DFT results

According to r2SCAN, Nb3MnFe8 intermetallic (R3m, rhombohedral) has a net magnetic moment of 1.68 μB/atom.
According to r2SCAN, Y5Rh2Ga intermetallic (I4/mcm, tetragonal) has a net magnetic moment of 0.07 μB/atom.
At the r2SCAN+rVV10 level, La4SiSb2 (I-42d, tetragonal) shows a net magnetic moment of 0.16 μB/atom.
According to r2SCAN, Ba8Ru3N8 (C2/m) has a net magnetic moment of 0.00 μB/atom.
According to r2SCAN+U, Nb4VO12 (niobium vanadium oxide) (P1, triclinic) has a net magnetic moment of 0.06 μB/atom.
At the r2SCAN+rVV10 level, BaCeAuSe3 (barium cerium gold selenide) (Cmcm, orthorhombic) shows a net magnetic moment of 0.00 μB/atom.
At the r2SCAN level, Ba2Mg4Zn3In intermetallic (P-4m2, tetragonal) shows a net magnetic moment of 0.06 μB/atom.
At the r2SCAN+U level, K3UO4 (potassium uranium oxide) (P2/c, monoclinic) shows a net magnetic moment of 0.00 μB/atom.
According to r2SCAN, Ac3ZnGe (C2/m) has a net magnetic moment of 0.13 μB/atom.
According to r2SCAN, Sc3GaN (scandium gallium nitride) (Cmcm, orthorhombic) has a net magnetic moment of 0.00 μB/atom.
At the r2SCAN level, V4MoS8 (vanadium molybdenum sulfide) (P6_3/mmc, hexagonal) shows a net magnetic moment of 0.16 μB/atom.
According to r2SCAN, MnCoAs (manganese cobalt arsenide) (P-62m, hexagonal) has a net magnetic moment of 1.44 μB/atom.
At the r2SCAN level, ZrPdGa (P-6m2) shows a net magnetic moment of 0.00 μB/atom.
According to r2SCAN, Fe3Se4 (C2/m) has a net magnetic moment of 0.00 μB/atom. Measurements on it find a saturation moment per atom of 0.0986 μB (ordered NiAs type).
At the r2SCAN+U level, CrTaO4 (chromium tantalum oxide) (Cmmm, orthorhombic) shows a net magnetic moment of 0.00 μB/atom.
At the r2SCAN level, Pd12Pt3In (P4/mmm) shows a net magnetic moment of 0.20 μB/atom.